DyCo2B2 (space group I4/mmm), (001)-oriented surface by RPBE => carbon adsorption energy calculated with the RPBE functional 2.58 eV
Li2MgO2 (space group P-3m1) by r2SCAN meta-GGA => ρ 2.77 g/cm3, energy above the lowest-energy combination of other phases 29 meV atom⁻¹, cohesive energy of the solid 4.46 eV per atom
Ta7B2C6 (space group P-3m1) by r2SCAN meta-GGA => incompressibility 336 GPa
TaW2Pt (space group P4/nmm) by revTPSS => ρ 19.34 g/cm3, density of states at the Fermi energy 0.51 per eV per atom
Ca4Sb2Te (space group I-42d), (100)-oriented surface by r²SCAN+rVV10 (remark: may be polar) => surface energy σ 0.94 J m-2
Sc2BiTe (space group Pbcm) by r²SCAN+rVV10 => volume 26.5 A^3/atom
Ba16HgPt7O24 (space group P2/m), NM calculation by HSE06 hybrid DFT => volume 17.7 A^3/atom
LiTlAgInSe4 (space group I-4) by an optimally tuned hybrid (PBE-based, with a spin-orbit correction) => calculated band gap indirectness (E_dir − Eg) from the optimally tuned hybrid 0.00 eV
SnNbS2 (space group P2_1/c), element: Sn by r²SCAN+rVV10, calibrated => IS (119Sn) 2.68 mm/s
TiFeSi (space group P-62m) by r²SCAN+rVV10 => incompressibility 163 GPa
Zn10Pd3O16 (space group Pmmm) by HSE06 hybrid DFT => calculated energy gap 2.95 eV
Pt7Sn3 (space group C2/m), (100)-oriented surface by the study of adsorption in BEEF-vdW (on RPBE's structures) => standard deviation of the oxygen adsorption energy over the BEEF-vdW ensemble 0.25 eV, σ(E_ads) of CO from the BEEF-vdW ensemble 0.19 eV, standard deviation of E_ads(O) − E_ads(CO) over the BEEF-vdW ensemble 0.18 eV
LiSiB6 (space group R-3m) by r2SCAN meta-GGA => incompressibility 172 GPa
PbSnP4N8 (space group Cm) by HSE06 hybrid DFT => calculated lowest direct bandgap 3.87 eV, bandgap calculated with spin–orbit coupling (SOC) 3.55 eV
LaAuSe (space group P63/mmc) by r²SCAN+rVV10 => total magnetic moment per atom 0.00 Bohr magnetons per atom
Th2CN (space group R-3m) by r²SCAN+rVV10 => formation energy from the elements -1.14 eV per atom